formula; symmetry; method; remark; calculated band gap Eg [eV]; experiment
SnTe2; Pnnm; r2SCAN+rVV10; -; 0.0; -
Nd2O3; Ia-3; r2SCAN0; 4f levels left out; 6.1; Nd2O3 (C-form, Ia-3): optical gap 4.0 eV (film, 298 K, UV absorption edge)
SrGe6N8; Imm2; HSE06; -; 4.2; -
LiAgZnGeO4; Pc; HSE06; -; 2.6; -
Zr5H4S2; I4/mmm; HSE06; -; 0.0; -
Na2TiS3; C2/m; r2SCAN+rVV10; -; 1.3; -
luzonite-type Ga0.75Al0.25As; -; HSE06; -; 1.7; Ga0.75Al0.25As (alloy, F-43m): band gap 1.81 eV (film, 300 K, direct, reflectivity)
ZrS2; P21/m; r2SCAN+rVV10; -; 0.0; ZrS2 (phase not stated): band gap 1.68 eV (indirect)
Co2RhPd2; I4/mmm; r²SCAN; -; 0.0; -
RaPbS2; P21/c; HSE06; -; 2.5; -
Tl3PS4; Pnma; r2SCAN+rVV10; -; 2.2; band gap 2.2 eV (from P K emission and absorption edges, error 0.3 eV, X-ray emission and absorption)
BiSbF8; P-1; HSE06; -; 6.0; -